DFT results

Calculations on In₂Ti₂O₇ (space group Fd3̄m) with HSE06 (remark: without LO-TO splitting) yield a highest Γ-point phonon frequency of 827 cm-1.